Simulation summary

Crystal; Space group; Case; Theory; Remark; Vertical emission energy if radiative (electron capture at charge 0) [eV]; Vertical photoionization energy (electron release from charge -1) [eV]
monoclinic HfO2; P21/c; N on O's site next to a vacancy of O, on the O site with 4 Hf neighbours at a mean 2.20 Å and the O site with 4 Hf neighbours at a mean 2.20 Å, net spin 1 μB at charge 0 and 0 μB at charge -1, in a metastable form at charge 0; HSE06; such energies were too low in their lab check; 0.79; 2.71